DFT results

1. hexagonal MnNiAs (P63mc, No. 186): r2SCAN enthalpy of formation -0.39 eV atom⁻¹